We ran WC on O6 Sr2 V1 Zr1 (P4/mmm, No. 123) ((001)-plane biaxial strain: +4.5%) (remark: doubtful: it includes the strain energy of another functional's geometry) and found that its energy relative to the unstrained cell is 79.04 meV/atom. We ran MACE-MPA-0 (machine-learned potential) on Co1 Cu2 Mn1 O4 (I-4m2, No. 119) ((001)-plane biaxial strain: -0.5%) (remark: doubtful: it relaxed to a cell whose proportions differ from the given one's by over 8%) and found that its energy relative to the unstrained cell is 0.416 meV/atom and its mean in-plane stress, positive in tension is -1.282 GPa. When Au1 In1 Mn1 Zr1 (P4mm, No. 99) ((110)-plane biaxial strain: +3%) is calculated with SevenNet-l3i5 (machine-learned potential) (remark: doubtful: it relaxed to a cell whose proportions differ from the given one's by over 8%), the energy relative to the unstrained cell is 12.41 meV/atom and the mean in-plane stress, positive in tension is 3.306 GPa. When TiO2 (P3221) (+0.8% biaxial strain in the (0001) plane) is calculated with Buckingham (force field), the energy relative to the unstrained cell is 0.321 meV/atom and the mean in-plane stress, positive in tension is 0.291 GPa. We ran PET-OMat-S (machine-learned potential) on alpha-CuInSe<sub>2</sub> (+2% equibiaxial strain in (001), other strain components zero) and found that its energy relative to the unstrained cell is 6.884 meV/atom and its mean in-plane stress, positive in tension is 2.076 GPa. We ran PET-OMat-S (machine-learned potential) on As3 Ba2 P1 Pd4 (P4mm, No. 99) ((110)-plane biaxial strain: +2%) and found that its energy relative to the unstrained cell is 4.531 meV/atom and its mean in-plane stress, positive in tension is 1.534 GPa. We ran PET-OMAD-S (machine-learned potential) on Hf3ZrCN3 (Pm) (+2.4% uniaxial strain along [100], other dimensions held) and found that its energy relative to the unstrained cell is 9.535 meV/atom and its uniaxial stress, positive in tension is 10.91 GPa. We ran SevenNet-l3i5 (machine-learned potential) on Bi4 Ni3 (C2/m, No. 12) (+3% equibiaxial strain in (001), other strain components zero) and found that its energy relative to the unstrained cell is 18.82 meV/atom and its mean in-plane stress, positive in tension is 4.362 GPa. We ran PET-OMAD-S (machine-learned potential) on Al4 Ta1 Ti1 (Amm2, No. 38) ((010)-plane biaxial strain: +1%) and found that its energy relative to the unstrained cell is 2.122 meV/atom and its mean in-plane stress, positive in tension is 1.988 GPa. When chalcopyrite AgAlSe<sub>2</sub> (I-42d, No. 122) ((110)-plane biaxial strain: +1.5%) is calculated with PBE+D3(BJ), the energy relative to the unstrained cell is 2.849 meV/atom and the mean in-plane stress, positive in tension is 1.247 GPa. When Ba1 O2 Sr1 (R-3m, No. 166) ((0001)-plane biaxial strain: -4.5%) is calculated with rigid-ion Morse (force field), the energy relative to the unstrained cell is 24.08 meV/atom and the mean in-plane stress, positive in tension is -4.796 GPa. When Nb1 O4 Ti1 (Cmmm, No. 65) (+3% equibiaxial strain in (001), other strain components zero) is calculated with SevenNet-0 (machine-learned potential), the energy relative to the unstrained cell is 26.77 meV/atom and the mean in-plane stress, positive in tension is 11.23 GPa.